According to r2SCAN+rVV10, MoN2F4 (P-1) (uniaxial [100] strain of +1.6%, laterally clamped) (remark: doubtful: a control may not isolate what it is meant to, or may not be quite as described) has a lowest optical phonon at the zone centre (negative if imaginary) of 23.58 cm⁻¹.

According to GGA-PBEsol, AlBiO3 (C2/m) has a mean electronic relative permittivity of 5.519 and a long-wavelength refractive index (mean over directions) of 2.349.

According to MACE-MPA-0 (machine-learned potential), K2GeH6 (Fm-3m) has a formation energy of -0.08 eV/atom.

At the GGA-PBEsol level, AlGaP2 (C2/m) (under an applied pressure of 1 GPa) (remark: doubtful) shows a static dielectric constant of 13.1.

According to r²SCAN, Pt2Cu2AsPS4 (Cm) has a mean distance from P to its 4 nearest neighbours of 2.326 Å and a mean distance from As to its 4 nearest neighbours of 2.397 Å.

At the GGA-PBEsol level, SnHgLi2TeSe3 (Cm) shows a formation energy of -0.61 eV/atom.

According to HSE, Si4C3Ge (I-42m) (uniaxial strain ε = -0.5% along [110]) has a calculated band gap of 0.78 eV.

At the DFT-LDA level, WAg2S4 (I-42m) shows a lowest optical phonon at the zone centre (negative if imaginary) of 51.49 cm⁻¹.

At the GGA-PBEsol level, PtTa (P4/mmm) shows a bulk modulus of 274 GPa.

According to vdW-DF3-opt1, AlClIBr (P1) has a formation energy of -1.36 eV/atom.

At the HSE level, Co2RuNb (P4/mmm) (constrained to the VRuCo2 lattice) shows a density of states within about 0.2 eV of the Fermi level of 0.441 states/eV per atom, a spin polarisation near the Fermi level of -58.95 % and a largest spin moment on one atom of 1.464 μB.

According to RPA@r2SCAN, ScNaGeO4 (I-4) has a formation energy of -2.50 eV/atom.